{"formula": "SiGe", "sg": "No. 40", "case": "uniaxially strained by +0.8% along [100]", "xc": "SCAN", "calculated band gap [eV]": 0.62, "expt.": "Si0.5Ge0.5 (alloy, amorphous): optical gap = 1.43 eV (film, hydrogenated a-Si,Ge:H, about 50 at.% Ge, magnetron sputtered, Tauc plot)"}
{"formula": "WMoRu6", "sg": "No. 187", "case": "(0001) biaxial strain, ε = -1%", "xc": "DFT (PBE)", "density of states N(E) averaged over approximately E_F ± 0.2 eV [states/eV per atom]": 0.978}